Computed values

Calculations on Si2H6 adsorbed on the Si-terminated NbSi2(10-12) surface pre-covered by 9.1 Cl nm⁻² (simulation cell of 1.53 nm² in the surface plane) with RPBE//rev-vdW-DF2 (remark: the layer has a lower arrangement that the search missed; the search may have missed a lower arrangement of the layer; may include a further rebuilding of the surface; a rough estimate, and no saddle) yield an energy for the molecule to squeeze through the adlayer, with the gas-phase molecule as zero of 2.74 eV. With RPBE, we obtain for Cu substituting for Ti at the Σ13 (510)[001] symmetric tilt grain boundary in rock-salt TiN (1 solute atom per 0.91 nm²) (remark: not checked against measurements) a solute-induced change in the work of separation per solute atom in the Rice-Wang model, lowest-energy site on either fracture surface (negative = embrittling) of -0.62 eV.